{"compound": "K4 N8 Pa3 U1", "space_group": "R-3m", "method": "r2SCAN", "electron effective mass in the ab plane [m₀]": 16, "electron mass parallel to the c-axis [m₀]": 4.5}
{"compound": "Sr2MnNbO6", "space_group": "I4/m", "method": "r2SCAN+U", "electron effective mass in the ab plane [m₀]": 0.86, "electron mass parallel to the c-axis [m₀]": 0.29}
{"compound": "Ba2 Nb4 O18 Ti3", "space_group": "P21/c", "method": "r2SCAN", "electron effective mass at 14° from the normal to the bc plane [m₀]": 1.1, "electron mass parallel to the b-axis [m₀]": 2.0, "m_e* at 14° from c [m₀]": 2.3}
{"compound": "Bi1 La1 Rb2 Te4", "space_group": "P2/m", "method": "r2SCAN+rVV10", "electron mass parallel to the b-axis [m₀]": 0.16, "electron effective mass at 6° from the normal to the bc plane [m₀]": 0.43, "m_e* at 6° from c [m₀]": 0.86}
{"compound": "SrAgAsO4", "space_group": "Cmcm", "method": "r2SCAN", "electron mass parallel to the c-axis [m₀]": 0.29, "electron mass parallel to the b-axis [m₀]": 0.43, "electron m* (∥ a) [m₀]": 0.50}
{"compound": "C6H8MnN10O2", "space_group": "Aea2", "method": "r2SCAN+rVV10", "electron mass parallel to the c-axis [m₀]": 2.8, "electron mass parallel to the b-axis [m₀]": 14}
{"compound": "Al2 As2 Ca1", "space_group": "R-3m", "method": "r2SCAN", "electron effective mass in the ab plane [m₀]": 0.25, "electron mass parallel to the c-axis [m₀]": 1.5}
{"compound": "KCrSeS", "space_group": "R3m", "method": "r2SCAN", "electron effective mass in the ab plane [m₀]": 0.50, "electron mass parallel to the c-axis [m₀]": 1.0}
{"compound": "C10H10AgN3O5", "space_group": "P-1", "method": "r2SCAN+rVV10", "m_e* at 18° from c [m₀]": 1.6, "electron effective mass at 13° from the normal to the bc plane [m₀]": 2.1, "electron effective mass m_e* (8° off the b-axis) [m₀]": 4.6}
{"compound": "CH4LiO3P", "space_group": "P21/c", "method": "r2SCAN+rVV10", "electron mass parallel to the b-axis [m₀]": 0.57, "effective mass m_n* for electrons 19° away from [101] [m₀]": 0.64, "effective mass m_n* for electrons 19° away from [10−1] [m₀]": 0.68}
{"compound": "C12H24Ba2Cl2N4NiO18", "space_group": "P-1", "method": "r2SCAN+U+rVV10", "electron effective mass at 9° from the normal to the bc plane [m₀]": 25}
{"compound": "C11H17NO6", "space_group": "P21", "method": "r2SCAN+rVV10", "effective mass of electrons at an angle of 8° to the normal of the ab plane [m₀]": 22}
{"compound": "Ag2 Cl6 Pb1 Sr1", "space_group": "R-3", "method": "r2SCAN+rVV10", "electron effective mass in the ab plane [m₀]": 0.59, "electron mass parallel to the c-axis [m₀]": 2.5}
{"compound": "Na3 Pm2 Pr1 S6", "space_group": "C2/m", "method": "r2SCAN", "electron mass parallel to the b-axis [m₀]": 0.50, "electron m* (∥ a) [m₀]": 0.50, "conduction-band effective mass normal to the (001) plane [m₀]": 0.68}
{"compound": "As1 Hg1 Sb1 Sr2", "space_group": "Cmc21", "method": "r2SCAN+rVV10", "electron mass parallel to the b-axis [m₀]": 0.057, "electron mass parallel to the c-axis [m₀]": 0.14, "electron m* (∥ a) [m₀]": 0.14}
{"compound": "Ag1 Bi1 S4 Sr2", "space_group": "P2/m", "method": "r2SCAN+rVV10", "electron mass parallel to the b-axis [m₀]": 0.19, "effective mass m_n* for electrons 4° away from [101] [m₀]": 0.56, "effective mass m_n* for electrons 5° away from [10−1] [m₀]": 2.5}